Tl2SrF4 (space group I4/mmm) by HSE → HSE06 mean in-plane hole mass 2.96 mₑ
Pt(SO4)2 (space group P-3) by HSE → HSE06 mean in-plane hole mass 4.48 mₑ